Computed values

crystal, space group, case, functional, remark, result
amorphous indium gallium zinc oxide with an atomic ratio of In:Ga:Zn = 4:1:1, -, "O atom (of a hydroxyl; neighbours In at 2.20 Å (which has 6 O), Zn at 2.23 Å (4 O), In at 2.33 Å (6 O); H at 0.974 Å; 0.97 Å from the defect) at interstitial H (charge +1; as a hydroxyl; nearest metals In at 2.6 Å, Zn at 2.6 Å, In at 2.7 Å, In at 2.8 Å and Ga at 3.2 Å)", r²SCAN ΔSCF, "a learned potential made the glass; without the cell's charged background, about 0.2 eV higher per unit of positive charge", O 1s core-level binding energy shift relative to the O average in the defect-free film 2.07 eV
clean (0001) facet of Ru, -, "reaction Ru(EtCp)2 → C14H17Ru* + H* (by C-H scission; Ru(EtCp)2 = bis(ethylcyclopentadienyl)ruthenium) at a full inhibitor layer of diethyl sulfide (bound by Et2S → C2H5S* + C2H5*; 2.5 per nm²), less one molecule per cell,, 1.57 nm² supercell, gas pressure 10 Pa", transition-state theory on optB88-vdW//r²SCAN+rVV10, "not checked against measurements; an unconfirmed saddle; the inhibitors move aside, over an unknown barrier; with estimated vibrations", "activation energy of the reaction from the adsorbed state, from the local Arrhenius slope at 250 °C 0.69 eV; base-10 logarithm of the unimolecular rate constant from the adsorbed state in s⁻¹ at 250 °C 6.4; log10(k_rev/s⁻¹) at 250 °C 9.3; base-10 logarithm of the reactive sticking coefficient, 250 °C -1.3"
monoclinic (P21/c) Hf0.5Zr0.5O2 with B on 6.25% of the cation sites and compensating vacancies on 1.56% of the O sites, -, "stress-free, one quasi-random Hf15Zr15B2O63 cell", HSE06, not checked against measurements, calculated band gap (counting any defect levels) 5.48 eV
V_O+H complex in a-InGaO with In:Ga = 1:1, -, "q = +1, d(H–Ga) = 1.56 Å, d(H–In) = 2.05 Å, d_min(H···O) = 2.37 Å", r2SCAN, a learned potential made the glass; this method's wavenumbers just missed their lab check, top harmonic frequency among the H vibrations 1991 cm⁻¹; QTAIM charge of H -0.44 e
bcc Mo/fcc Ir heterointerface with Mo(110) ∥ Ir(111) as the contact planes, -, "bottom layer named first, 11:12 surface-cell coincidence, residual strain ≤ 1.8%, close-packed rows at 13° to those of the preceding crystal", RPBE, the same calculation in r2SCAN missed its lab check; an idealized interface, work of adhesion between bottom Mo and top Ir 4.39 J/m²
"initially bare bixbyite In2O3(111), after replacing 6.8 O per nm² by 2 Br each", -, 1.78 nm² cell, HSE06//r²SCAN+rVV10, "a rebuilt layer, which a real surface needn't reach", "vacuum potential energy step change from the unmodified surface, relative to the deep-slab potential 1.52 eV"
NbN, "Fm-3m, #225", "stretched along [100], otherwise unconstrained", r2SCAN, "in r2SCAN the structure is unstable, or nearly so, even before it's strained", transverse strain along [010] at 15% tensile strain -2.5 %
reaction Mo((CH3)3CN)2(N(CH3)2)* → Mo((CH3)3CN)(N(CH3)2)* + (CH3)3CN* on Mo(111), -, -, harmonic transition-state theory on rev-vdW-DF2, this method missed its lab check on barriers, log10 of the rate constant of the forward reaction in s⁻¹ at 200 °C 9.6; log10 of the rate constant of the forward reaction in s⁻¹ at 300 °C 10.2; log10 of the rate constant of the forward reaction in s⁻¹ at 400 °C 10.6; base-10 logarithm of the per-site reverse rate constant in s⁻¹ at 300 °C and unit coverages 3.8
c-Si, -, As interstitial defect, G₀W₀@r²SCAN + r²SCAN relaxation energies, a lower state may be missing; not converged with the cell's size; not checked against measurements, E(0/+) - E_VBM 0.57 eV; E(-/0) - E_VBM 1.02 eV
pair of neutral Fe and Pb atoms in vacuum, -, "zero of energy at infinitely separated atoms, lowest electronic state obtained", scalar-relativistic r²SCAN, not checked against measurements, energy relative to the separated atoms at R = 0.35 Å 7642.8 eV; energy relative to the separated atoms at R = 0.4 Å 5217.6 eV; energy relative to the separated atoms at R = 0.45 Å 3689.8 eV; energy relative to the separated atoms at R = 0.5 Å 2672.0 eV; energy relative to the separated atoms at R = 0.6 Å 1436.2 eV; energy relative to the separated atoms at R = 0.7 Å 802.8 eV
free-standing (112) slab of tetragonal (P42/nmc) HfO2 with 8 cation layers, -, "indexed in a 3.6 × 3.6 × 5.2 Å basis, double-sided replacement of oxygen with NH, 1 per side per 36 Å² cell", r²SCAN on r²SCAN+rVV10 geometries, not checked against measurements; it may have no barrier to the lower form; only metastable, "specific surface energy (mean of both faces, relative to the crystal and free NH3 and H2O at 0 K) 2.21 J/m²; energy above the monoclinic bulk (space group P21/c), with NH3 and H2O referenced to the free molecules at 0 K 773.3 meV per cation; substitution energy relative to the clean slab, per O replaced by NH, with NH3 as reactant and H2O as by-product (negative if exothermic) 0.843 eV"
"Gd-doped, O-deficient tetragonal ZrO2 (P42/nmc) with Gd on 6.25% of cation sites and compensating vacancies on 1.56% of O sites", -, "in-plane cell vectors of the polar phase's (111) plane scaled by -1% biaxial strain, own orientation of lowest energy, one special quasi-random Zr30Gd2O63 cell", HSE06 on r²SCAN+rVV10 geometries, not checked against measurements; 4f levels left out, calculated band gap (counting any defect levels) 5.65 eV
I2 stacking fault on (0001) in a random wurtzite Ga0.75Al0.25N alloy, -, local composition same as the bulk alloy (unsegregated), r2SCAN, -, rigid-body expansion along the fault-plane normal 0.017 angstrom
polar orthorhombic (Pca21) ZrO2 with Ti on 6.25% of the cation sites, -, "(111) thin film under +1% epitaxial strain, equal biaxial, one Zr30Ti2O64 SQS supercell, single-domain, Cartesian 1 along the longest lattice vector of the polar cell, 3 along +P with fluorite as the zero of polarization", r²SCAN+rVV10, not checked against measurements, "effective thin-film piezoelectric coefficient d33,f (substrate-clamped, along the surface normal) -1.97 pm/V"
the gas-phase reaction Al(EtCp)(CH3)2 → Al(EtCp)(CH3) + CH3, -, -, RPBE//PBE0-D3(BJ), not checked against measurements, enthalpy of reaction at 298 K 272.7 kJ/mol
gaseous AlMe2(OH), -, name: hydroxodimethylaluminium, PBE0-D3(BJ)//ωB97X-D3(BJ), not checked against measurements; the ion is at best metastable, electron affinity (adiabatic) -0.04 eV; vertical detachment energy of the anion 0.67 eV
"P21/c HfO2 with 18.8% of the cations replaced by Sb, charge-balanced by O vacancies at 4.69% site concentration", -, "zero stress, one Hf26Sb6O61 special quasirandom structure (SQS)", LDA, -, "tr(ε^S)/3 (static, relative) 20.4; minimum principal static dielectric constant (clamped, constant strain) 17.3; intermediate principal clamped static permittivity ε^S 20.5; ε_max^S (static, largest principal value) 23.3"
second transition state for Ge–O bond cleavage in GeCl2(OH)-OGeH3 (GeO2 cluster model) by HF in aqueous solution, -, "3 further explicit waters, etchant at 1 mol/L, associative path; at this point: H transfer", ωB97M-V/SMD//B3LYP-D4, -, WBI(Ge–O_leaving) 0.62; intrinsic atomic orbital partial charge on the central germanium atom 1.48 e; leaving O atom charge (IAO) -0.80 e
4-layer WS2 with AbA BcB CbC BaB stacking, -, "registry given bottom first, anions in caps", rev-vdW-DF2, not checked against measurements, "in-plane lattice parameter a constrained to the monolayer value 3.170 angstrom; interlayer adhesion energy per interface 22.61 meV/Å²; out-of-plane potential difference (top minus bottom, in vacuum) -122.2 mV; out-of-plane polarization P_2D (positive upward) -1.082 pC/m"
wurtzite GaN, -, "N antisite on the Ga site, net magnetization 1 μB (q = +3), 0 μB (q = +2)", r2SCAN, one charge would lose its carrier to a band; such energies were too low in their lab check, vertical emission energy for radiative electron capture at charge state +3 1.91 eV; vertical photoionization energy for hole emission from charge state +3 0.45 eV
amorphous In-Ga-Zn oxide (In:Ga:Zn = 2:1:3), -, "Zn atom (bonded to 5 O; 3.33 Å from the defect) at an O vacancy holding one H (charge -1; as H on metal; the missing O was bonded to 1 In, 1 Ga and 2 Zn; nearest metals In at 1.9 Å, Ga at 1.9 Å, Zn at 2.4 Å, Zn at 2.4 Å and Zn at 3.4 Å)", r2SCAN, "such values missed their lab check; a learned potential made the glass; it may ionize in a larger cell; metals trap two of the electrons, and in HSE06 such forms are almost never as stable as charge +1", ⁶⁷Zn quadrupolar coupling constant C_Q 35.6 MHz; EFG asymmetry parameter η 0.41
gas-phase reaction B(NH2)3 → B(NH2)2 + NH2, -, -, ωB97M-V//PBE0-D3(BJ), not checked against measurements, "ΔH_diss(298 K) of the bond 527.4 kJ/mol; free energy change ΔG for the reaction at 298 K, 1 bar 484 kJ/mol; free energy change ΔG for the reaction at 500 K, 1 bar 452 kJ/mol; free energy change ΔG for the reaction at 700 K, 1 bar 420 kJ/mol"
rutile GeO2(110) fluorinated to 5.6 bridging and 5.6 terminal F atoms nm⁻², -, -, r²SCAN on r²SCAN+rVV10 geometries, -, "ε∞,⊥ (thin-slab center, field along the surface normal) 3.9"
Ti3Pd5, P4/mmm, r2SCAN structure, r²SCAN with spin–orbit coupling + Boltzmann transport with a constant relaxation time, the same calculation in r2SCAN missed its lab check on Hall coefficients for a constant mean free path; the lattice has imaginary phonons at 295 K in one or more functionals; the mean Hall coefficient's sign depends on the scattering that is assumed; so anisotropic that a polycrystal's value can lie far from the mean, "295 K ordinary Hall coeff. (low field, B along a, − for electrons, + for holes) -3.56 ×10⁻¹⁰ m³/C; initial slope dρ_H/dB of the ordinary Hall resistivity at 295 K for B ∥ c (negative if electron-like) 0.658 ×10⁻¹⁰ m³/C; 295 K ordinary Hall coeff. (low field, avg. over directions, − for electrons, + for holes) -2.16 ×10⁻¹⁰ m³/C"